{"compound": "gaseous AsO2⁻", "system": "anion of: arsenic dioxide", "method": "ωB97M-V//ωB97X-D3(BJ)", "ground state multiplicity M": 1}
{"compound": "gaseous HfHF⁻", "system": "anion of: fluorohydridohafnium", "method": "ωB97M-V//ωB97X-D3(BJ)", "ground state multiplicity M": 2}
{"compound": "gaseous BeI⁻", "system": "anion of: beryllium monoiodide", "method": "ωB97M-V//ωB97X-D3(BJ)", "ground state multiplicity M": 1}
{"compound": "gaseous Ir(thd)(CO)2⁺", "system": "cation of: dicarbonyl(2,2,6,6-tetramethyl-3,5-heptanedionato)iridium", "method": "ωB97M-V//ωB97X-D3(BJ)", "ground state multiplicity M": 2}
{"compound": "gaseous NbOBr2⁻", "system": "anion of: dibromooxoniobium", "method": "ωB97M-V//ωB97X-D3(BJ)", "ground state multiplicity M": 3}
{"compound": "gaseous Cr(vtms)(CO)5", "system": "vtms: vinyltrimethylsilane", "method": "ωB97M-V//PBE0-D3(BJ)", "electronic ground-state spin multiplicity": 1}
{"compound": "gaseous ReMe", "system": "name: methylrhenium", "method": "ωB97M-V//ωB97X-D3(BJ)", "ground state multiplicity M": 5}
{"compound": "gaseous Ta(SH)⁺", "system": "cation of: (sulfanyl)tantalum", "method": "ωB97M-V//ωB97X-D3(BJ)", "ground state multiplicity M": 4}
{"compound": "gaseous FeCp(CO)⁺", "system": "cation of: carbonyl(cyclopentadienyl)iron", "method": "ωB97M-V//ωB97X-D3(BJ)", "remark": "a ground state's spin is unsure", "ground state multiplicity M": 5}
{"compound": "gaseous Ru(hfac)2", "system": "hfac: hexafluoroacetylacetonato", "method": "ωB97M-V//PBE0-D3(BJ)", "electronic ground-state spin multiplicity": 3}
{"compound": "gaseous RuO2H2", "system": "name: dihydridodioxoruthenium", "method": "ωB97M-V//ωB97X-D3(BJ)", "ground state multiplicity M": 1}
{"compound": "gaseous In(NMe2)2⁺", "system": "cation of: bis(dimethylamido)indium", "method": "ωB97M-V//ωB97X-D3(BJ)", "remark": "a ground state's spin is unsure", "ground state multiplicity M": 1}
{"compound": "gaseous Co(CO)4⁻", "system": "anion of: tetracarbonylcobalt", "method": "ωB97M-V//ωB97X-D3(BJ)", "ground state multiplicity M": 1}
{"compound": "gaseous [AgI]2", "method": "ωB97M-V//PBE0-D3(BJ)", "electronic ground-state spin multiplicity": 1}
{"compound": "gaseous ReF2⁻", "system": "anion of: rhenium difluoride", "method": "ωB97M-V//ωB97X-D3(BJ)", "ground state multiplicity M": 5}
{"compound": "gaseous PdS⁺", "system": "cation of: palladium monosulfide", "method": "ωB97M-V//ωB97X-D3(BJ)", "ground state multiplicity M": 4}
{"compound": "gaseous Ta(NtBu)⁻", "system": "anion of: (tert-butylimido)tantalum", "method": "ωB97M-V//ωB97X-D3(BJ)", "ground state multiplicity M": 3}
{"compound": "gaseous RhOCl(CO)", "method": "ωB97M-V//ωB97X-D3(BJ)", "multiplicity of the most stable spin state": 3}
{"compound": "gaseous Ni(nacnac)2", "system": "nacnac: N,N'-dimethyl-2,4-pentanediiminato", "method": "ωB97M-V//PBE0-D3(BJ)", "electronic ground-state spin multiplicity": 3}
{"compound": "gaseous GeMeBr", "system": "name: bromo(methyl)germanium", "method": "ωB97M-V//ωB97X-D3(BJ)", "ground state multiplicity M": 1}
{"compound": "gaseous RuF(CO)2⁺", "system": "cation of: dicarbonylfluororuthenium", "method": "ωB97M-V//ωB97X-D3(BJ)", "remark": "a ground state's spin is unsure", "ground state multiplicity M": 1}
{"compound": "gaseous SiH2(NMe2)⁺", "system": "cation of: (dimethylamido)dihydridosilicon", "method": "ωB97M-V//ωB97X-D3(BJ)", "ground state multiplicity M": 1}
{"compound": "gaseous Mo(NtBu)⁻", "system": "anion of: (tert-butylimido)molybdenum", "method": "ωB97M-V//ωB97X-D3(BJ)", "ground state multiplicity M": 4}
{"compound": "gaseous Cu(dmae)", "system": "dmae: 2-dimethylaminoethoxo", "method": "ωB97M-V//PBE0-D3(BJ)", "electronic ground-state spin multiplicity": 1}